polar o-Hf0.5Zr0.5O2 with 6.25% of the cations replaced by Lu and 1.56% of the O sites left vacant as compensation, (111) film at 0% biaxial strain, one quasi-random Hf15Zr15Lu2O63 cell, uniform polarization reversal through the tetragonal structure
functional: r²SCAN
remark: not checked against measurements; probably an upper bound
transition-state energy for polarization switching, relative to the initial polar state: 47.9 meV per formula unit

polar orthorhombic (Pca21) Hf0.5Zr0.5O2 with Ba on 6.25% of the cation sites and W on 6.25% of the cation sites, stress-free, one quasi-random Hf14Zr14Ba2W2O64 cell, uniform polarization reversal through the tetragonal structure
functional: r²SCAN
remark: not checked against measurements; the tetragonal structure is distorted
transition-state energy for polarization switching, relative to the initial polar state: 5.7 meV per formula unit
energy of the switched state relative to the initial state, with the dopant sites unchanged: -21.8 meV per formula unit
half the switched polarization along c: 36.1 μC/cm²